DFT results

Task: estimate the r2SCAN+rVV10 result for Si₃H₆S in P1.
Answer: volume 15 Å³/atom

Q: What does r2SCAN give for YbNiH3 in Pm-3m?
A: The phonon-limited resistivity at 300 K along the best direction in r2SCAN is 5.38 μΩ cm, the ratio of the highest to the lowest resistivity by direction in r2SCAN is 1, the phonon-limited resistivity at 77 K by Ziman's formula is 0.49 μΩ cm, the rise of the phonon-limited resistivity with temperature at 300 K in r2SCAN is 0.67 % per K, the Drude lifetime of the electrons at 300 K in r2SCAN is 56.6 fs and the plasma energy in r2SCAN is 4.01 eV.

Q: What does r2SCAN give for CsGaS2-mC16 in C2/c?
A: The highest vibration at Γ, without the longitudinal shift is 390 cm⁻¹, the strongest Raman line between 120 and 400 cm⁻¹ is 350 cm⁻¹, the scattering efficiency of the strongest Raman line between 120 and 400 cm⁻¹ is 349.5 10⁻⁹ per cm and steradian, the scattering efficiency of all the Raman lines between 120 and 400 cm⁻¹, longitudinal ones aside is 629.0 10⁻⁹ per cm and steradian and the share of the strongest Raman line between 120 and 400 cm⁻¹ in the spectrum's area is 46 %.

Task: estimate the r2SCAN result for CaZnP₂ in R3̄m.
Answer: largest atomic moment 0.46 μB, magnetisation 0.00 T, size of the spin polarisation at Fermi level 0.0 % and lead of parallel spins over the best other order -34.1 meV per magnetic atom

Q: What does r2SCAN+rVV10 give for Na₂SiTe₄ in P1̄?
A: The calculated least direct gap is 1.65 eV.

Q: What does a thermal average over PBEsol's bands (fitted to HSE06's) give for CsH in Pm-3m (carriers: holes)?
A: The holes' conductivity mass on HSE06's bands is 0.529 mₑ.

Task: estimate the r2SCAN+rVV10 result for BaAg₂Au₂Sb₂ in R3̄m.
Answer: density 9.78 g/cm³, cohesive energy 3.45 eV/atom and states at Fermi level 0.165 per eV per atom

Task: estimate the HSE06 result for VReO₆ in I4.
Answer: calculated least direct gap 1.76 eV